compound & case & functional & result \\
\hline
[MoO$_{2}$(C$_{7}$H$_{5}$O$_{3}$)(OH)(H$_{2}$O)](aq) & distorted octahedral, singlet, ligand bound by 1 carboxyl O and 1 phenolic O, protonated at carboxyl O; ligand, in any protonation state: salicylate & B3LYP-D4/C-PCM with no outer waters & bond length from Mo to the ligand's phenolic O 1.955 Å; Mo–O_carboxyl bond distance 2.273 Å; r(Mo-oxo) 1.708 Å; Mo–OH distance 1.916 Å; Mo–O(water) bond distance 2.410 Å \\
[MoO$_{2}$(C$_{9}$H$_{6}$NO)(OH)(H$_{2}$O)](aq) & distorted octahedral, singlet, ligand bound by 1 phenolic O and 1 ring N; ligand, in any protonation state: 8-hydroxyquinolinate & B3LYP-D4/C-PCM with no outer waters & bond length from Mo to the ligand's phenolic O 2.001 Å; length of the bond between Mo and the ring N of the ligand 2.327 Å; shortest bond length from Mo to oxo 1.704 Å; longest bond length from Mo to oxo 1.716 Å; Mo–OH distance 1.915 Å; Mo–O(water) bond distance 2.421 Å \\